- 4H-silicon carbide (P63mc, hexagonal), complex of O at the C position and a Si antisite on the C site, ground-state configuration in each charge state: r²SCAN (remark: its two charges lie on unlike sites or axes; not checked against measurements) transition level ε(+2/0) measured from the VBM 1.18 eV, pressure dependence of the (+2/0) level above EV, d(ET − EV)/dP 6 meV/GPa, pressure coefficient of the depth of the (+2/0) charge transition level below the conduction band edge -4 meV/GPa
- amorphous Si3N4 with 4.3 NH2 and 4.3 NH per nm², etch step (*N)SiF3 + HF(g) → *NH + SiF4(g) (HF breaking the last Si-N back bond; once the site has reacted with 2 HF; the site also has a dative bond to *NH2), at the Si that starts bonded to F at 1.61, F at 1.61, F at 1.63, N at 1.73 and N at 2.15 Å, whose 1.73 Å bond breaks, 1.16 nm² cell: HSE06-D3(BJ)//r2SCAN+rVV10 (remark: not checked against measurements; its edge-sharing tetrahedra may be unusually reactive; one patch of a glass that a learned potential made; one site of one small amorphous model; the surface is metastable, as it has a lower form) ΔE (separated reactants → separated products) -0.35 eV, energy change on forming the adsorbed products from the separated reactants -1.03 eV, desorption energy of the gas-phase product 0.68 eV
- HCHO* → HCO* + H* on η2-CuAl(001) (Al/Cu-terminated, axis convention b < c < a): RPBE//rev-vdW-DF2 activation energy (Ea) relative to the adsorbed reactant state 0.88 eV, apparent activation barrier, referenced to the gas-phase reactant -0.71 eV
- amorphous GeSe, reaction Ge-Ge + HCl → Ge-Cl + H-Ge of one molecule with one Ge-Ge bond, at one 2.47 Å bond picked as typical, with the attacked Ge bonded to 2 Se and 2 Ge, and the leaving Ge to 2 Se and 2 Ge at angles of 91°, 102° and 151° to the bond: transition-state theory on r2SCAN+rVV10 (remark: not checked against measurements; a learned potential made the glass; the highest of 2 saddles; a higher saddle may lie on the way; no tunnelling or back reaction) log10 of the attempt frequency in s⁻¹ at 900 °C, including the zero-point energy factor 12.6
- AlSb (F-43m), Pt on Al's site: HSE06 highest stable charge state 1 e
- a-Ga2O3, O atom (bonded to 4 Ga; 2.57 Å from the defect) at interstitial H (charge -1; as H on metal; nearest metals Ga at 1.6 Å, Ga at 2.8 Å, Ga at 2.9 Å, Ga at 3.0 Å and Ga at 3.2 Å): LAK on r2SCAN geometries (remark: such values missed their lab check; a learned potential made the glass; usually not the lowest form at this charge) C_Q(¹⁷O) 3.07 MHz
- bare W(110) slab, surface W atom (bonded to 10 W, and to Cl and Al of the adsorbate; 0.1 Å above the adsorbate-free surface's top heavy atom) beside intact adsorbed AlMe2Cl, coverage 0.88 × 10¹⁴ cm⁻²: RPBE ΔSCF on r2SCAN+rVV10 geometries (remark: its lab check passed, but had no case like this; at best metastable, as a reacted form is lower) binding energy of the W 4f7/2 photoemission line (zero at the Fermi level, calibrated using one measured line) 31.34 eV, EB(W 4f7/2) − EB(substrate W 4f7/2) -0.05 eV
- a-InZnO (In:Zn = 1:2), O atom (bonded to 1 In and 3 Zn; 3.19 Å from the defect) at an O vacancy holding one H (charge +1; as H on metal; the missing O was bonded to 5 Zn; nearest metals Zn at 1.9 Å, Zn at 2.0 Å, Zn at 2.1 Å, Zn at 2.4 Å and Zn at 2.5 Å): HSE06 on r2SCAN geometries (remark: such values missed their lab check; a learned potential made the glass) C_Q(¹⁷O) 1.62 MHz
- θ-aluminum oxide, vacancy on the Al sublattice, on Al bonded to 4 O at 1.77 Å on average, magnetization 1 μB per cell at charge -2 and 0 μB per cell at charge -3: DD-r2SCAN (remark: an unsure charge correction) configuration-coordinate difference ΔQ between the q = -2 and q = -3 equilibrium geometries 1.56 amu^½ Å, maximum ionic displacement between the -2 and -3 charge states 0.16 angstrom
- zirconium nitride (Fm-3m, cubic), migration of the Br interstitial, resting configuration: Br substitutes for N and expels it, in Br2 gas at 1 bar, ideal dilute solution without compound formation: PBEsol + harmonic transition-state theory on rescaled r2SCAN geometries and vibrations (remark: not checked against measurements; the small cell strains the interstitial, raising its energy; the small cell strains the saddle, raising its energy) log₁₀ of the permeability Φ (atoms m⁻¹ s⁻¹) at 100 °C -141.0, log₁₀ of the permeability Φ (atoms m⁻¹ s⁻¹) at 400 °C -70.5, log₁₀ of the permeability Φ (atoms m⁻¹ s⁻¹) at 800 °C -37.8
- splitting of the silicon model compound SiH2(SiH3)-SiH3 at the Si-Si bond by the HF2⁻ anion in water, 1 additional explicit water molecule(s), etchant 1 mol/L, associative pathway: PBE0-D3(BJ)/SMD//B3LYP-D4 (remark: this method missed its lab check; with so few waters the barrier may be far off) Gibbs energy of activation at 25 °C taken as the largest increase from the reactants or any preceding minimum 115.1 kJ/mol, log10 of the per-bond transition state theory rate in s⁻¹ at 25 °C in 1 M etchant -7.4
- zinc in place of an tantalum atom in amorphous Ta75Si25, site-averaged: PBEsol on r2SCAN geometries (remark: not checked against measurements; a learned potential made the glass; some hops end in hardly any well; sites were chosen for an easy hop of the host's atom) migration barrier into a neighboring Ta vacancy 0.25 eV, ΔQ relative to Ta self-diffusion (ΔEm − Eb, vacancy mechanism, Eb > 0 for attraction) -0.29 eV
- tantalum phosphide (I41md, tetragonal), freestanding 1.14 nm (001) film, asymmetric slab of 8 atomic layers, ordered N adlayer (9 atoms/nm²) on the Ta-terminated top surface: PBEsol on rescaled r2SCAN geometries (remark: not checked against measurements) nitrogen adsorption energy ΔE_ads per adatom (referenced to ½ N2, negative if favorable, without zero-point correction) -1.19 eV
- monoclinic zirconium dioxide (P21/c, monoclinic), Os at the Zr position, charge +2, spin 1, about C1 symmetry, nucleus: Os with 7 O at 1.88 to 2.10 Å, part of the defect and with the most spin: HSE06 (remark: transition-metal guests' couplings missed their lab check; much of the isotropic part may be the PAW potential's error; the PAW potential made test molecules' isotropic parts too large; the orbital term is left out, and may be large; the isotropic part lacks core polarization; in a test radical the isotropic part was over 25% off the all-electron value) ¹⁸⁹Os HFC constant a_iso -307 MHz
- dried a-SiO2 surface (strained, exposed Si, 1.4 free OH nm⁻²), band of the Si-O stretch of OH bonded to Si (mixed with the motion of the slab's own bonds; one mode per cell) at the reacting site before the step O-H* + HfCl4 → O-HfCl3* + HCl, slab model with a cell area of 1.5 nm²: r2SCAN+rVV10 (remark: one small patch, and a learned potential made the glass) band composition (share of the assigned motion) 80 %
- bare rhodium (111) substrate, band of the scissor of CH2 bonded to C and Zn (one mode per cell) at the reacting site after the step ZnEt2 → ZnEt* + Et*, slab model with a cell area of 1.0 nm²: PBEsol (remark: such values missed their lab check in r2SCAN+rVV10; the product may have lower forms) vibrational frequency in the harmonic approximation 1377 cm⁻¹
- monoclinic hafnia, complex of F at the O position and Y at the Hf position, ground-state configuration in each charge state: HSE06 (remark: the supercell may bias an open shell's anisotropy; not checked against measurements) lowest diagonal component of the elastic dipole tensor in its principal axes, for charge state -1 and a Fermi level at the valence band edge (positive if it swells the crystal) 8.1 eV, elastic dipole P_mid (intermediate eigenvalue, positive for outward expansion of the crystal), charge -1, EF = VBM 9.1 eV, elastic dipole tensor, max. principal value (q = -1, EF at VBM, > 0 for expansion) 14.8 eV
- GaAlAs2 (P-4m2) with Te on 3.12% of the As sites (6.8×10²⁰ cm⁻³), ordered alloy, periodic array of neutral dopants, at the undoped r2SCAN lattice, no spin-orbit coupling: r²SCAN (remark: the same calculation in HSE06 missed its lab check) rigid-band blue shift of the absorption edge of the undoped host at the same electron density 0.374 eV, rigid-band conductivity effective mass of the pure host at the same free-electron density 0.329 m0, unscreened plasma energy of the undoped host in the rigid-band approximation at the same electron concentration 1.69 eV
- amorphous In-Ga oxide (In:Ga = 1:2), O atom (bonded to 2 In and 1 Ga; 2.75 Å from the defect) at an O vacancy holding one H (charge +1; as H on metal; the missing O was bonded to 1 In and 2 Ga; nearest metals Ga at 1.9 Å, In at 2.3 Å, Ga at 2.5 Å, Ga at 2.8 Å and Ga at 3.5 Å): r²SCAN (remark: such values missed their lab check; a learned potential made the glass; the sign means little, as η is near 1) C_Q(¹⁷O) 4.34 MHz, electric-field-gradient (EFG) asymmetry η 0.93
- the reaction MoCl5* → MoCl4* + Cl* on Mo(321) precovered with 5.4 Al per nm², 1.11 nm² cell: harmonic transition-state theory on r2SCAN+rVV10//rev-vdW-DF2 (remark: the same calculation in rev-vdW-DF2 missed its lab check on clean surfaces' barriers; may be too fast, as any rise to the separated fragments isn't counted) log10 of the reactive sticking probability at 300 °C 0.0
- Zn replacing Si near the interface of an amorphous SiO2 layer on amorphous InGaZnO4, interface 1, depth 2.3 Å into a-SiO2, 4 oxygen neighbors: HSE06 (remark: one site in one model; includes a wider rearrangement of the stack; involves a charge at which the stack's own anions bond to each other; not converged with the cell's size; this method missed its lab check; includes rebonding) E − EV of amorphous InGaZnO4 for the vertical +1 → 0 transition 3.23 eV, lattice relaxation energy following the vertical +1 → 0 transition 1.84 eV, E − EV of amorphous InGaZnO4 for the vertical 0 → +1 transition -0.06 eV, lattice relaxation energy following the vertical 0 → +1 transition 1.46 eV, configuration-coordinate difference ΔQ between the +1 and 0 charge states 15.0 amu^½ Å
- the reaction MoH2(NH3)Cp2* → MoH(NH3)Cp2* + H* on Mo/N-terminated β-Mo2N(001): harmonic transition-state theory on rev-vdW-DF2 (remark: this method missed its lab check on barriers; an adsorbate's ring lies on the surface, and has nearly left its metal; the barrier may be far too high, as the path may not begin at the reactant's lowest pose) base-10 logarithm of the forward reaction rate constant in s⁻¹ at 200 °C 5.1, base-10 logarithm of the forward reaction rate constant in s⁻¹ at 300 °C 6.7, base-10 logarithm of the forward reaction rate constant in s⁻¹ at 400 °C 7.9, log10(k_rev/s⁻¹) at 300 °C, per site at unit coverages 7.3
- HN(CH3)2 on (010)-oriented NiSi with a mixed Ni/Si terminating layer (crystal axes chosen so that b < a < c): rev-vdW-DF2 adsorption zero-point energy difference, adsorbed minus free state 0.07 eV, adsorbate net charge from Bader charge analysis -0.05 e, adsorption-induced work function change at a coverage of one adsorbate per 1.16 nm² -1.04 eV, highest adsorbate normal-mode frequency (harmonic approximation) 3167 cm⁻¹
- Hf(NMe2)4 adsorbed on AlN(10-10), with one NH2 on each top Al and one H on each top N, non-dissociative adsorption, θ = 1.08 nm⁻²: r2SCAN+rVV10 shortest bond length between an Hf atom of the adsorbate and an N atom of the surface 2.64 angstrom, shortest H···N hydrogen-bond distance (surface N-H donor) 2.14 angstrom, largest Δr(Hf–N) upon adsorption 0.046 angstrom